Computed values

BeS (P-3m1) by SevenNet-0+D3(BJ) (machine-learned potential) → mean atomic volume 16 Å³ per atom